{"compound": "Y₄CoNi₂Ga", "space_group": "Pmm2", "method": "AM05", "electronic DOS in a window of about ±0.4 eV centered on the Fermi energy [states/eV per atom]": 0.874}
{"compound": "FrTl₂In", "space_group": "P2₁/m", "system": "Tlᵢ⁰, 32-atom cell", "method": "SG4", "electronic DOS in a window of about ±0.4 eV centered on the Fermi energy [states/eV per atom]": 0.478}
{"compound": "Ti₃VTe₆", "space_group": "R3̄", "system": "neutral vanadium-on-Ti antisite (6-fold site), 30-atom cell", "method": "PBEsol", "electronic DOS in a window of about ±0.4 eV centered on the Fermi energy [states/eV per atom]": 0.715, "spin polarisation near the Fermi level [%]": 13.93, "cell spin magnetic moment [μB]": 7.145, "maximum local spin moment [μB]": 1.827}
{"compound": "Ti8Al4CN3", "space_group": "P-3m1", "method": "r2SCAN", "electronic DOS in a window of about ±0.4 eV centered on the Fermi energy [states/eV per atom]": 0.418}
{"compound": "Au₂Cu₂SnBi", "space_group": "I4mm", "method": "HSE12s", "electronic DOS in a window of about ±0.4 eV centered on the Fermi energy [states/eV per atom]": 0.295}
{"compound": "Ti₅NbC₂N₄", "space_group": "P3m1", "system": "Nb_Ti⁰ (site 4 of 5), 48-atom cell", "method": "TM", "remark": "doubtful: the cells may differ in a second way, such as a distortion that only some of them made, so their differences needn't come from the stated change", "electronic DOS in a window of about ±0.4 eV centered on the Fermi energy [states/eV per atom]": 0.328}
{"compound": "Sc₅Ga₂Te", "space_group": "Fmmm", "method": "PBEsol", "electronic DOS in a window of about ±0.4 eV centered on the Fermi energy [states/eV per atom]": 1.232}
{"compound": "Cs₄O₅At", "space_group": "I4", "system": "V_Cs⁰, 30-atom cell", "method": "PBEsol", "remark": "doubtful: the average over energy may be far from the value at the Fermi level itself, and can even change the other way", "electronic DOS in a window of about ±0.4 eV centered on the Fermi energy [states/eV per atom]": 0.279}
{"compound": "NpIr2Si2", "space_group": "P4/nmm", "system": "Zn substituting for Si (5-fold site), 6.25% Zn", "method": "PBEsol", "remark": "not the ground state", "electronic DOS in a window of about ±0.4 eV centered on the Fermi energy [states/eV per atom]": 1.613, "spin polarisation near the Fermi level [%]": 67.25, "cell spin magnetic moment [μB]": 27.88, "maximum local spin moment [μB]": 3.349}
{"compound": "ordered W₀.₅Mo₀.₅Si₀.₅Ge₁.₅", "space_group": "Amm2", "method": "r2SCAN", "electronic DOS in a window of about ±0.4 eV centered on the Fermi energy [states/eV per atom]": 0.178}
{"compound": "TaRu₃Ni₃Al₅", "space_group": "P4mm", "system": "Fe_Ru (next to 8 Al, 1 Ni and 5 Ru), 1 in 12", "method": "PBEsol", "electronic DOS in a window of about ±0.4 eV centered on the Fermi energy [states/eV per atom]": 0.565}
{"compound": "SrAu₂Zn₂", "space_group": "I4/mmm", "method": "HSE06", "electronic DOS in a window of about ±0.4 eV centered on the Fermi energy [states/eV per atom]": 0.361, "modulus of rigidity (Hill average) [GPa]": 15.70, "isotropic Young's modulus in the Voigt–Reuss–Hill (VRH) scheme [GPa]": 43.49, "C11 [GPa]": 79.27, "C12 [GPa]": 44.75, "C13 [GPa]": 59.78}
{"compound": "HfZr₂Se₃Te₃", "system": "Br_Te (site 3 of 3) in a sheet, 1 in 9", "method": "vdW-DF3-opt2", "remark": "doubtful", "electronic DOS in a window of about ±0.4 eV centered on the Fermi energy [states/eV per atom]": 0.273}
{"compound": "Sc₄RhNi₂Zn", "space_group": "R3̄m", "system": "Ga_Zn, 1 in 4", "method": "HSE06", "electronic DOS in a window of about ±0.4 eV centered on the Fermi energy [states/eV per atom]": 0.466}
{"compound": "Bi₂SbTe₄", "space_group": "Imma", "method": "AM05", "electronic DOS in a window of about ±0.4 eV centered on the Fermi energy [states/eV per atom]": 0.382}
{"compound": "La5Sn3Br", "space_group": "P63/mcm", "method": "optPBE-vdW", "electronic DOS in a window of about ±0.4 eV centered on the Fermi energy [states/eV per atom]": 0.858}